| Compound | Space group | Theory | Result |
|---|---|---|---|
| Pt5Ni4 | No. 139 | r²SCAN | ρλ figure of merit along the worst transport axis 9.95 ×10⁻¹⁶ Ω m²; current spin polarisation P 34 % |
| Y2N | No. 166 | r²SCAN+rVV10 | ρλ figure of merit along the worst transport axis 702 ×10⁻¹⁶ Ω m² |
| Al5Ni2Ca | No. 71 | r²SCAN | ρλ figure of merit along the worst transport axis 17.3 ×10⁻¹⁶ Ω m² |
| Pt3FeV2 | No. 65 | r²SCAN | ρλ figure of merit along the worst transport axis 38.1 ×10⁻¹⁶ Ω m² |
| Cu2At3 | Imm2 | r²SCAN+rVV10 | ρλ figure of merit along the worst transport axis 26.9 ×10⁻¹⁶ Ω m² |
| PtRuCa2N | No. 123 | r²SCAN | ρλ figure of merit along the worst transport axis 12.6 ×10⁻¹⁶ Ω m² |
| SnPt12Y3 | No. 123 | r²SCAN | ρλ figure of merit along the worst transport axis 23.3 ×10⁻¹⁶ Ω m² |
| TiNiRhSn | I-4m2 | r²SCAN | ρλ figure of merit along the worst transport axis 97.7 ×10⁻¹⁶ Ω m²; current spin polarisation P -49 % |
| La2NiAu2 | C2/m | r²SCAN | ρλ figure of merit along the worst transport axis 30.5 ×10⁻¹⁶ Ω m² |
| Ga8RuY2 | No. 123 | r²SCAN | ρλ figure of merit along the worst transport axis 26.3 ×10⁻¹⁶ Ω m² |
| CrN | I4/m | r²SCAN | ρλ figure of merit along the worst transport axis 53.5 ×10⁻¹⁶ Ω m² |
| Ca2Rh4SbAs3 | P-4m2 | r²SCAN | ρλ figure of merit along the worst transport axis 54.6 ×10⁻¹⁶ Ω m² |
| Al9Fe3Ca | No. 12 | r²SCAN | ρλ figure of merit along the worst transport axis 26.9 ×10⁻¹⁶ Ω m²; current spin polarisation P 44 % |
| Sc6Zn5In | Immm | r²SCAN | ρλ figure of merit along the worst transport axis 17.3 ×10⁻¹⁶ Ω m² |
| TiHfB3 | No. 63 | r²SCAN | ρλ figure of merit along the worst transport axis 22.3 ×10⁻¹⁶ Ω m² |
| Sn2In6Sr | No. 164 | r²SCAN | ρλ figure of merit along the worst transport axis 45.4 ×10⁻¹⁶ Ω m² |